Calculations on orthorhombic Pca2_1 HfO2:Sr (3.12% of cation sites) with compensating vacancies on 1.56% and additional uncompensated vacancies on 3.12% of the O sites (0 GPa, one Hf31SrO61 quasirandom supercell, lowest of the unconstrained ferroelectric switching paths found, 32 formula units) with r²SCAN+rVV10 (remark: not checked against measurements; may be too high; the saddle is unconfirmed; a path that begins at a vacancy wasn't tried) yield a switching barrier of 62.0 meV per formula unit.
Calculations on a (101) superlattice of rutile TiO2 and ZrO2 (3 and 1 cation planes in turn, stress-free, space group P21/c, the ideal rutile cell's axes, single domain at 0 K and fixed strain) with LDA (remark: the same calculation in r2SCAN+rVV10 missed its lab check; the rutile cell can't hold a distortion that may lower it; undoped rutile TiO2 comes out much too soft) yield a permittivity between fields of ±1 MV/cm (normal to the layers) of 131, a polarization induced by 1 MV/cm (normal to the layers) of 11.53 μC/cm² and an energy density stored at 1 MV/cm (normal to the layers) of 5.73 J/cm³.
Calculations on V_Ga near the Al2SiO5/GaN(0001) interface (4.1 Å deep in GaN from interface 2, the N-polar (000-1) face of GaN in contact with Al2SiO5, 4-fold N coordinated) with r2SCAN (remark: one site in one model; the same calculation in HSE06 missed its lab check) yield an effective correlation energy U (charge 0) of 0.55 eV and an effective correlation energy U (charge -1) of 0.37 eV.
Calculations on Sb impurity in orthorhombic RhSi (Pnma) (chemical-potential range limited by precipitation of the pure elements or by vacancies forming spontaneously, without other compounds as competing phases) with optB86b-vdW on r²SCAN geometries (remark: not checked against measurements) yield an equilibrium activation energy of diffusion as an interstitial, from its most stable site (Rh-rich) of 6.30 eV and an equilibrium activation energy of diffusion as an interstitial, from its most stable site (Si-rich) of 4.73 eV.
Calculations on wurtzite AlN co-doped with Li (12.5% of cation sites) and Ta (12.5% of cation sites) (0 GPa, one Al36Li6Ta6N48 quasirandom supercell, lowest of the unconstrained ferroelectric switching paths found, 48 formula units) with LDA (remark: not checked against measurements) yield a switching barrier of 10.5 meV per formula unit.
Calculations on the reaction Co(CO)3(NO)* → Co(CO)3* + NO* on Co/Si-terminated CoSi(100) precovered with 3.4 CO per nm² (1.17 nm² cell) with RPBE//rev-vdW-DF2 (remark: an adsorbed state may be short-lived; it may split as it lands; the barrier may be too high, as the path starts above the reactants' lowest state) yield an activation barrier from the adsorbed reactant of 0.48 eV.
With rev-vdW-DF2, we obtain for AlH(CH2CHCH2)* → AlH* + CH2CHCH2* on Al-terminated NiAl(100) (remark: this method puts whole depositions too far uphill) a reaction energy (each species adsorbed separately) of -0.72 eV.
Calculations on gaseous SeO2Cl (name: chlorodioxoselenium) with G0W0@ωB97X-D3(BJ)//ωB97X-D3(BJ) (remark: not checked against measurements) yield a binding energy of occupied level 1 (counted from the highest, with levels of like energy grouped) of 11.5 eV, a binding energy of occupied level 2 (counted from the highest, with levels of like energy grouped) of 12.0 eV, a binding energy of occupied level 3 (counted from the highest, with levels of like energy grouped) of 12.3 eV, a binding energy of occupied level 4 (counted from the highest, with levels of like energy grouped) of 12.7 eV, a binding energy of occupied level 5 (counted from the highest, with levels of like energy grouped) of 12.9 eV and a binding energy of occupied level 6 (counted from the highest, with levels of like energy grouped) of 12.9 eV.